Computed values

[r2SCAN meta-GGA] N11 Si6 Sm3 (space group P4bm, tetragonal): hole Frohlich coupling = 2.38, hole polaron binding = 166 meV, hole polaron mass = 2.5 m_e, mean longitudinal polar phonon = 68 meV
[r2SCAN with spin–orbit coupling] I-copper tungsten sulfide, mobile electrons: Seebeck coefficient at 600 K (doping 1e+18 per cm³) = -709 μV/K, Seebeck coefficient at 600 K (doping 1e+19 per cm³) = -511 μV/K, Seebeck coefficient at 600 K (doping 1e+20 per cm³) = -318 μV/K, Seebeck coefficient at 600 K (doping 1e+21 per cm³) = -159 μV/K
[r2SCAN with spin–orbit coupling] full-Heusler Ba2AuSb (remark: The undoped crystal's own electrons and holes change the coefficient by 10 μV/K or more up to 10¹⁹ per cm³ at 900 K, and the second set's often at heavier doping and lower temperature too. Those values hang on the gap, and on giving electrons and holes the same relaxation time. r2SCAN usually makes a gap too narrow. HSE06 gives these bands a gap of 0.90 eV): undoped Seebeck coefficient (600 K) = -134 μV/K, undoped Seebeck coefficient (900 K) = -53 μV/K
[HSE06 with spin–orbit coupling] Al2 S2 Se1 (space group I4_1md, tetragonal), mobile electrons: highest power factor over relaxation time (with a coefficient of at least 100 microvolt per K, 600 K) = 6.8 ×10¹⁰ W/(m K² s), highest power factor over relaxation time (with a coefficient of at least 100 microvolt per K, 900 K) = 13 ×10¹⁰ W/(m K² s)
[HSE06 hybrid DFT] Ga2 Ge1 S1 (space group I-42d, tetragonal): electronic permittivity = 10.3, refractive index = 3.21, birefringence = 0.128, reflectance below the gap = 0.276, electronic polarisability = 15.9 Å³ per formula unit
[HSE06 hybrid DFT] MgZnSe2 (magnesium zinc selenide) (space group I-42d, tetragonal), Se 3d5/2 core electrons: binding energy from the valence band top = 52.12 eV
[HSE06 with spin–orbit coupling] Ca(HSeO3)2·H2O (space group P-1, triclinic), mobile holes (h⁺) (remark: The holes are so heavy that they may hop rather than move in bands, which the calculation assumes): Seebeck coefficient at 300 K (doping 1e+18 per cm³) = 738 μV/K, Seebeck coefficient at 300 K (doping 1e+19 per cm³) = 540 μV/K, Seebeck coefficient at 300 K (doping 1e+20 per cm³) = 341 μV/K, Seebeck coefficient at 300 K (doping 1e+21 per cm³) = 138 μV/K
[r2SCAN meta-GGA] MnGa2S4 (space group P-42m): highest phonon frequency = 391 cm-1, highest longitudinal phonon frequency at gamma = 389 cm-1, mean phonon frequency = 224 cm-1, Debye temperature of the mean phonon frequency = 429 K, widest phonon gap = 20 cm-1, zero point energy = 41.6 meV/atom